vdW-DF gives PtCu3 [Pm-3m] (-1% biaxial strain in the (110) plane) a density of states within about 0.2 eV of the Fermi level of 0.392 states/eV per atom. DFT-HSE06 predicts that PbSnSeTe [P4mm] has a calculated smallest direct gap of 0.342 eV. PBE0 predicts that orthorhombic tantalum(V) nitride (shear strain of +6.75% between the [001] and [010] directions) has a calculated smallest direct gap of 3.064 eV. DFT-PBEsol predicts that PdAuCu2In8 [I4/mmm] has a bulk modulus of 76 GPa.